compound  symmetry  system  method  remark  result
tetragonal Fr2ZnF4  I4/mmm  -  r2SCAN  -  lattice constant a 4.328 Å; lattice constant c 14.92 Å
rhombohedral germanium(II) telluride  -  cadmium dopant on a germanium site, 1 in 16  r2SCAN  -  lattice constant a 4.191 Å; lattice constant c 11.08 Å; mean distance from the doped site to its 6 nearest neighbours 3.088 Å; change in volume per atom 0.238 %
monoclinic TiAu4  C2/m  -  r2SCAN  -  lattice constant a 9.226 Å; lattice constant b 3.980 Å; lattice constant c 6.525 Å
tetragonal Ba2Ag3Se2S2  I4/mmm  -  PBEsol  -  lattice constant a 4.779 Å; lattice constant c 18.89 Å; density 6.316 g/cm³; mean distance to the nearest neighbour 2.717 Å; shortest distance between two atoms 2.389 Å
Hf5SSe9  P1  I substituting for Se (site 7 of 9), 1 in 18  r2SCAN+D3(BJ)  -  lattice constant a 3.735 Å; lattice constant b 6.262 Å; lattice constant c 16.28 Å; mean distance from the doped site to its 3 nearest neighbours 2.963 Å; change in volume per atom 1.401 %
rhombohedral Sc5Zr3N8  R-3m  phosphorus dopant on a nitrogen site (next to 3 Sc and 3 Zr), 1 in 16  r2SCAN  -  lattice constant a 6.494 Å; lattice constant c 15.89 Å; mean distance from the doped site to its 6 nearest neighbours 2.414 Å; change in volume per atom 3.573 %
orthorhombic TiTaRu2  Cmmm  -  r2SCAN  -  lattice constant a 6.251 Å; lattice constant b 18.63 Å; lattice constant c 3.102 Å
rhombohedral Y2ScAlO6  R-3  titanium dopant on a scandium site, 1 in 4  r2SCAN  -  lattice constant a 5.474 Å; lattice constant c 12.97 Å; mean distance from the doped site to its 6 nearest neighbours 2.045 Å; change in volume per atom -1.054 %
CoPO4  Pnma  Ir substituting for Co, 1 in 8  r2SCAN  not the ground state  lattice constant a 9.593 Å; lattice constant b 5.804 Å; lattice constant c 4.816 Å; mean distance from the doped site to its 6 nearest neighbours 2.022 Å; change in volume per atom -0.607 %
GaAl6As7  R3  Si substituting for As (site 1 of 3), 1 in 28  r2SCAN  -  lattice constant a 10.62 Å; lattice constant c 9.845 Å; mean distance from the doped site to its 4 nearest neighbours 2.416 Å; change in volume per atom 0.099 %
BiSb5Se2Te7  P3m1  S substituting for Se (3-fold site), 1 in 6  r2SCAN+D3(BJ)  -  lattice constant a 4.239 Å; lattice constant c 30.57 Å; mean distance from the doped site to its 3 nearest neighbours 2.707 Å; change in volume per atom -0.352 %
Zr6NbMoC8  C2/m  -  r2SCAN  -  lattice constant a 5.674 Å; lattice constant b 3.276 Å; lattice constant c 21.47 Å